Computed values

r²SCAN+rVV10//rev-vdW-DF2 gives atomic F adsorbed on Si-terminated C54-TiSi2(111) (remark: the same calculation in rev-vdW-DF2 missed its lab check on binding energies) a free energy of adsorption with harmonic vibrational contributions at 200 °C and 10 Pa of -3.85 eV, a free energy of adsorption with harmonic vibrational contributions at 300 °C and 10 Pa of -3.65 eV and a free energy of adsorption with harmonic vibrational contributions at 400 °C and 10 Pa of -3.44 eV.

r²SCAN+rVV10//rev-vdW-DF2 gives AlCpCl2 adsorbed on Al/Ni-terminated NiAl(110) (remark: the same calculation in rev-vdW-DF2 missed its lab check on binding energies) a free energy of adsorption with harmonic vibrational contributions at 200 °C and 10 Pa of -0.39 eV, a free energy of adsorption with harmonic vibrational contributions at 300 °C and 10 Pa of -0.12 eV and a free energy of adsorption with harmonic vibrational contributions at 400 °C and 10 Pa of 0.14 eV.

r²SCAN+rVV10//rev-vdW-DF2 predicts that Ru(0001) slab with adsorbed cyclo[C(C(CH₃)₂)CHCHC(CH₂)CHCH] (remark: the same calculation in rev-vdW-DF2 missed its lab check on binding energies) has a free energy of adsorption with harmonic vibrational contributions at 200 °C and 10 Pa of -3.60 eV, a free energy of adsorption with harmonic vibrational contributions at 300 °C and 10 Pa of -3.27 eV and a free energy of adsorption with harmonic vibrational contributions at 400 °C and 10 Pa of -2.94 eV.

r²SCAN+rVV10//rev-vdW-DF2 gives SiClF3 adsorbed on Co/Si-terminated CoSi(100) (remark: the same calculation in rev-vdW-DF2 missed its lab check on binding energies; the slab's lower magnetic state isn't used) a free energy of adsorption with harmonic vibrational contributions at 200 °C and 10 Pa of 0.65 eV, a free energy of adsorption with harmonic vibrational contributions at 300 °C and 10 Pa of 0.89 eV and a free energy of adsorption with harmonic vibrational contributions at 400 °C and 10 Pa of 1.12 eV.

r²SCAN+rVV10//rev-vdW-DF2 predicts that AlBrCl2 adsorbed on Al-terminated Al3Ti(110) (remark: the same calculation in rev-vdW-DF2 missed its lab check on binding energies) has a free energy of adsorption with harmonic vibrational contributions at 200 °C and 10 Pa of -0.87 eV, a free energy of adsorption with harmonic vibrational contributions at 300 °C and 10 Pa of -0.61 eV and a free energy of adsorption with harmonic vibrational contributions at 400 °C and 10 Pa of -0.35 eV.

RPBE//rev-vdW-DF2 predicts that RuF₃(ads) on RuAl(100) with Al termination (remark: the same calculation in rev-vdW-DF2 missed its lab check on binding energies; some starts fell apart, so it may be short-lived) has a free energy of adsorption with harmonic vibrational contributions at 200 °C and 10 Pa of -4.08 eV, a free energy of adsorption with harmonic vibrational contributions at 300 °C and 10 Pa of -3.77 eV and a free energy of adsorption with harmonic vibrational contributions at 400 °C and 10 Pa of -3.47 eV.

RPBE//rev-vdW-DF2 predicts that WOCl₃ adsorbed on the W (110) facet (remark: the same calculation in rev-vdW-DF2 missed its lab check on binding energies) has a free energy of adsorption with harmonic vibrational contributions at 200 °C and 10 Pa of -1.88 eV, a free energy of adsorption with harmonic vibrational contributions at 300 °C and 10 Pa of -1.57 eV and a free energy of adsorption with harmonic vibrational contributions at 400 °C and 10 Pa of -1.27 eV.

rev-vdW-DF2 predicts that MoI₃(ads) on Mo₅Si₃(110) with Si termination (remark: this method missed its lab check on binding energies) has a free energy of adsorption with harmonic vibrational contributions at 200 °C and 10 Pa of -4.33 eV, a free energy of adsorption with harmonic vibrational contributions at 300 °C and 10 Pa of -4.02 eV and a free energy of adsorption with harmonic vibrational contributions at 400 °C and 10 Pa of -3.71 eV.

optB88-vdW//rev-vdW-DF2 gives CH4 adsorbed on N-terminated ε-TaN(10-11) (remark: the same calculation in rev-vdW-DF2 missed its lab check on binding energies) a free energy of adsorption with harmonic vibrational contributions at 200 °C and 10 Pa of 0.52 eV, a free energy of adsorption with harmonic vibrational contributions at 300 °C and 10 Pa of 0.72 eV and a free energy of adsorption with harmonic vibrational contributions at 400 °C and 10 Pa of 0.91 eV.

optB88-vdW//rev-vdW-DF2 predicts that HCN adsorbed on Si-terminated hexagonal MoSi2(10-11) (remark: the same calculation in rev-vdW-DF2 missed its lab check on binding energies) has a free energy of adsorption with harmonic vibrational contributions at 200 °C and 10 Pa of -0.71 eV, a free energy of adsorption with harmonic vibrational contributions at 300 °C and 10 Pa of -0.44 eV and a free energy of adsorption with harmonic vibrational contributions at 400 °C and 10 Pa of -0.17 eV.

r²SCAN+rVV10//rev-vdW-DF2 predicts that HCHO adsorbed on Si-terminated PtSi(011) (axes b < a < c) (remark: the same calculation in rev-vdW-DF2 missed its lab check on binding energies) has a free energy of adsorption with harmonic vibrational contributions at 200 °C and 10 Pa of -1.02 eV, a free energy of adsorption with harmonic vibrational contributions at 300 °C and 10 Pa of -0.76 eV and a free energy of adsorption with harmonic vibrational contributions at 400 °C and 10 Pa of -0.50 eV.

RPBE//rev-vdW-DF2 gives C2H2 adsorbed on Pt(111) (remark: the same calculation in rev-vdW-DF2 missed its lab check on binding energies) a free energy of adsorption with harmonic vibrational contributions at 200 °C and 10 Pa of -0.63 eV, a free energy of adsorption with harmonic vibrational contributions at 300 °C and 10 Pa of -0.37 eV and a free energy of adsorption with harmonic vibrational contributions at 400 °C and 10 Pa of -0.11 eV.